First-principles data

Compound & System & Theory & Remark & Step in electrostatic potential at an applied E-field of -2 V nm⁻¹ [mV] & Step in electrostatic potential at an applied E-field of 0 V nm⁻¹ [mV] & Step in electrostatic potential at an applied E-field of 2 V nm⁻¹ [mV] \\
\hline
CuInP2S6-type monolayer of CuBiP2S6 in its polar form & the polar form is taken with its dipole pointing up, in an applied vertical field D/ε0, positive upward, atoms held fixed, steps are vacuum above minus below, without the applied field's own drop & HSE06 on r²SCAN+rVV10 geometries & not checked against measurements & -751.5 & 283.9 & 1319.3 \\